DFT results

Within r2SCAN+rVV10, the (010) surface of PbCdSn2Te4 (space group C2/m) (4.4 Å film) is found to have a surface energy of 0.3 J/m². the AgP$_3$O$_8$(110) surface (space group C2/m, No. 12) (8.2 Å film) was studied in DFT-LDA (remark: doubtful: it includes the strain energy of another functional's geometry), where its surface energy equals 0.5 J/m². the CdBiSb(11$\bar{2}$0) surface (space group P3m1, No. 156) (10.6 Å film) was studied in DFT (PBEsol), where its surface energy equals 0.4 J/m². Within optB88-vdW, the (101) surface of SrRuGa (space group P4/nmm) (15.1 Å film) (remark: doubtful: it includes the strain energy of another functional's geometry) is found to have a surface energy of 1.1 J/m². Within HSEsol, the Mg$_4$Cu$_2$Zn(0001) surface (space group R$\bar{3}$m, No. 166) (7.0 Å film) (remark: doubtful: it includes the strain energy of another functional's geometry) is found to have a surface energy of 0.9 J/m². Within PET-OMat-S (machine-learned potential), the ordered CoGe$_{0.2}$Si$_{0.8}$(101) surface (space group P4/m, No. 83) (9.7 Å film) is found to have a surface energy of 1.2 J/m². the Ti$_3$Se(010) surface (space group Cmcm, No. 63) (9.4 Å film) was studied in r2SCAN meta-GGA, where its surface energy equals 2.1 J/m². Within r2SCAN meta-GGA, the Au$_5$Ag$_4$Zn$_4$(110) surface (space group I4/m, No. 87) (7.1 Å film) is found to have a surface energy of 1.1 J/m². Within r2SCAN meta-GGA, the (001) surface of ScTiNi (space group Pnma) (11.0 Å film) is found to have a surface energy of 1.9 J/m². Within PET-OMat-S (machine-learned potential), the NiCu$_3$Al$_6$(11$\bar{2}$0) surface (space group P3m1, No. 156) (8.2 Å film) is found to have a surface energy of 1.2 J/m². the inverse Heusler Fe$_2$CoAl(110) surface (9.9 Å film) was studied in EAM (force field), where its surface energy equals 1.6 J/m². the SrAg$_2$InGa(010) surface (space group Imm2, No. 44) (8.9 Å film) was studied in vdW-DF-C09 (remark: doubtful: it includes the strain energy of another functional's geometry), where its surface energy equals 1.0 J/m².